ScGaAlN3 (space group Imm2) / PBE / m_e* 0.51 m0
Bi2Te3, atomically thin sheet / r2SCAN+D3(BJ) / m_e* 0.13 m0
Sn3S4Se2 (space group P3m1) / rev-vdW-DF2 / m_e* 0.35 m0
CdSnZnO3 (space group Pmm2) / PBE / m_e* 0.40 m0
Sn3GeSi2N8 (space group Pm), -2% axial strain in the [001] direction / PBE / m_e* 0.24 m0
KBiHf2O6 (space group P4/mmm) / PBE / m_e* 0.46 m0
GaAl3P3As (space group R3m), +1% axial strain in the [0001] direction / LDA / m_e* 0.34 m0
Li2TaNbO6 (space group C2), -1% axial strain in the [010] direction / PBE / m_e* 1.60 m0
alpha-Si3N4 (space group P31c), +1.6% biaxial strain in the (0001) plane / GFN1-xTB (tight binding) / m_e* 0.84 m0; vs lab value: Si3N4 (amorphous): electron mass 0.5 m_e (film, approximate value)
Ba2ZrTiO6 (space group Pmm2) / mBJ / m_e* 1.04 m0
Sn2PbSiO8 (space group P2) / PBEsol / m_e* 0.17 m0
ZrSi3O8 (space group C222) / PBE (remark: doubtful) / m_e* 2.51 m0